| formula | space group | case | method | remark | work function [eV] |
|---|---|---|---|---|---|
| FeCo2Pt5Ni2 | P4/mmm | (110) surface, 7.6 Å film | DFT (r2SCAN) | - | 5.04 |
| CaCo4As2 | - | (100) thin film, ≈14-Å-thick layer with the outermost As substituted by Sb, indices in the ordered crystal's lattice basis | hybrid DFT (HSE06) | doubtful | 4.91 |
| Zr2CrZn | P4/mmm | (110) surface, 11.5 Å film | DFT-LDA | - | 4.39 |
| MnNiS4 | - | As replacing S (next to 1 Mn and 2 Ni) in a sheet, 1/24 substitution | DFT (PBEsol) | doubtful | 5.60 |
| Hf3Au2CuAl3 | P-62m | (10-10) face, 17.5 Å thick film | DFT-LDA | - | 3.84 |
| GeSeTe | C2/m | two-dimensional crystal, 1 ML | rVV10 | - | 4.99 |
| SrLaNiO4 | I4mm | (100) face, 9.5 Å thick film | optPBE-vdW | doubtful | 3.97 |
| Mg2Au3Bi | P4/mmm | (110) face, 7.1 Å thick film | hybrid DFT (HSE06) | doubtful | 4.08 |